Computed values

formula	symmetry	system	theory	remark	result
Co1 Fe2 Mn2 Ni1 Pd2	Fmmm, no. 69	-	PBEsol+DMFT	-	maximum PM-phase persistent d-shell moment 3.552 Bohr magnetons; max. instantaneous d moment 3.711 Bohr magnetons
CdSnS2 (cadmium tin sulfide)	P4/mmm, no. 123	neutral Sn vacancy, 32-atom cell, μ_i = μ_i(pure element)	BEEF-vdW	doubtful: it includes the strain energy of another functional's geometry	E_form 0.2 eV
Ti2TaNbRu2Al10	I4/mmm	-	GGA-PBEsol	-	formation energy -0.3 eV/atom
CaIrB (calcium iridium boride)	C2/m, no. 12	(100) surface, thickness t = 3.5 Å	r²SCAN	doubtful	mean density of states in a window of roughly ±0.2 eV centred on E_F 0.425 states/eV per atom